{"formula": "NbTe2", "sg": "P-6m2", "case": "sheet, 1 layer", "xc": "HSE06+D3(BJ)", "E_vac − E_F [eV]": 5.19}
{"formula": "hexagonal Cr₂Mo(101̄0)", "sg": "#194", "case": "8.2 Å thin film", "xc": "MACE-MPA-0 (machine-learned potential)", "surface energy γ [J m⁻²]": 2.80}
{"formula": "tetragonal Sn₂Pb₃SeTe₄(110)", "sg": "#139", "case": "9.5 Å thin film", "xc": "r2SCAN+rVV10", "electron affinity (EA) [eV]": 3.76}
{"formula": "2H-indium monoarsenide", "xc": "SOGGA", "computed occupied-unoccupied gap [eV]": 0.000}
{"formula": "monoclinic Bi₂RbCsS₄(100)", "sg": "#5", "case": "19.6 Å thin film", "xc": "mBEEF", "ionization potential [eV]": 5.11}
{"formula": "monoclinic AgYCaS₃(100)", "sg": "#11", "case": "7.3 Å thin film", "xc": "HISS", "computed band-gap energy [eV]": 1.99}
{"formula": "monoclinic SnSr₃BaS₅", "sg": "#8", "xc": "DFT-PBEsol", "remark": "doubtful", "m_h* (harmonic average over directions) [m_0]": 0.384}
{"formula": "BaHfWN4", "sg": "P21/m", "case": "(100) surface, 10.8 Å film", "xc": "DFT-r2SCAN", "electron affinity (EA) [eV]": 3.18}
{"formula": "rhombohedral Pd₃S₂(0001)", "sg": "#155", "case": "10.3 Å thin film", "xc": "TASK", "E_vac − E_F [eV]": 5.43}
{"formula": "MgAgZn2", "sg": "I4/mmm", "xc": "DFT-HSE06", "density of states N(E) averaged over approximately E_F ± 0.4 eV [states/eV per atom]": 0.248}
{"formula": "rhombohedral TaTi₃CrC₅", "sg": "#160", "case": "substitutional W on the Cr site (W_Cr), 1-in-4 replacement", "xc": "DFT-PBEsol", "lattice parameter along the a axis [Å]": 3.050, "unit-cell parameter c [Å]": 36.95, "average bond length at the dopant site (6 nearest neighbors) [Å]": 2.131, "relative change in volume per atom [%]": 1.190}
{"formula": "L12 TaIr3", "sg": "Pm-3m", "case": "Nb substituting for Ta, 1 in 8", "xc": "TM", "density of states N(E) averaged over approximately E_F ± 0.4 eV [states/eV per atom]": 0.393}
{"formula": "tetragonal In₂PdMg₅", "sg": "#139", "xc": "DFT-PBEsol", "density of states N(E) averaged over approximately E_F ± 0.4 eV [states/eV per atom]": 0.385, "shear modulus (VRH average) [GPa]": 20.28, "VRH-averaged elastic modulus E [GPa]": 54.45, "highest Γ-point phonon frequency of the simulation cell [cm⁻¹]": 300.3, "Poisson's ratio ν_H in the Hill approximation": 0.342, "longitudinal acoustic velocity (polycrystalline average) [km s⁻¹]": 4.212}
{"formula": "L10 titanium monoaluminide", "case": "substitutional Mg on the Al site (Mg_Al), x_Mg = 25%", "xc": "DFT-HSE06", "density of states N(E) averaged over approximately E_F ± 0.4 eV [states/eV per atom]": 0.650}
{"formula": "tetragonal InMg₄Sr₂Ge₃", "sg": "#115", "case": "neutral Ge-on-Mg antisite defect (Ge_Mg) (site 2 of 3), periodic cell with 30 atoms", "xc": "DFT-HSE06", "density of states N(E) averaged over approximately E_F ± 0.4 eV [states/eV per atom]": 0.193}
{"formula": "tetragonal Al₅CoSc", "sg": "#123", "xc": "rMS-RPBEl", "density of states N(E) averaged over approximately E_F ± 0.4 eV [states/eV per atom]": 0.333}